Calculated properties

Crystal; Symmetry; Functional; Bulk modulus [GPa]
SrCaAl4O8; No. 44; r²SCAN; 97